First-principles data

According to B3LYP-D4/C-PCM, the transition structure of aqueous-phase Ti-O bond cleavage in Ti(OH)3-OTi(OH)3, a cluster representing TiO2, by OH⁻ (6 further explicit waters, etchant at 1 mol/L, hydrolysis; at this point: Ti-O breaks) has a length of the Ti–O bond to the leaving group of 2.778 Å and an imaginary frequency (absolute value) of 64 cm^-1.
At the B3LYP-D4/C-PCM level, the transition state for hydrolysis of the Ti-O bond of the Ti(OH)3-OTi(OH)3 cluster model of TiO2 in water (no further explicit waters, etchant at 1 mol/L, hydrolysis; at this point: Ti-O breaks) shows a length of the Ti–O bond to the leaving group of 2.867 Å and an imaginary frequency (absolute value) of 75 cm^-1.
According to ωB97X-D3(BJ), the transition state of the gas-phase protolysis Ti(CH3CH(CH3)O)4 + N2H4 → Ti(CH3CH(CH3)O)3(NH2NH) + CH3CH(CH3)OH (singlet path) has a distance between the Ti and O atoms of the bond being broken of 2.14 Å, a bond order (Mayer) of the Ti–O bond undergoing cleavage of 0.48, a distance between the H and N atoms of the bond being broken of 1.28 Å, a bond order (Mayer) of the H–N bond undergoing cleavage of 0.44, a forming Ti–N bond length of 2.12 Å and a forming-bond Ti-N Mayer BO of 0.90.
According to B3LYP-D4/C-PCM, the third intermediate in the aqueous cleavage of the Ti-O bond of Ti(OH)3-OTi(OH)3 (a cluster model of TiO2) by H3PO4 (1 further explicit water, etchant at 1 mol/L, a path on which the metal first binds the new group; at this point: with the bond whole and a new group other than water on the metal) has a length of the Ti–O bond to the leaving group of 2.151 Å.
At the B3LYP-D4/C-PCM level, the second transition state in the aqueous cleavage of the Ti-O bond of Ti(OH)2F-OTi(OH)3 (a cluster model of TiO2) by HCl (3 further explicit waters, etchant at 1 mol/L, its parts already together, a path on which the metal first binds the new group; at this point: Ti-O breaks) shows a length of the Ti–O bond to the leaving group of 3.231 Å and an imaginary frequency (absolute value) of 74 cm^-1.
At the B3LYP-D4/C-PCM level, the second transition state in the aqueous cleavage of the Ti-O bond of Ti(OSiH3)2(OH)-OSiH3 (a cluster model of a silicate of Ti) by H2O2 (keeping its O-O bond) (3 further explicit waters, etchant at 1 mol/L, a path on which the metal first binds the new group; at this point: 3 H transfers) shows a length of the Ti–O bond to the leaving group of 1.862 Å and an imaginary frequency (absolute value) of 554 cm^-1.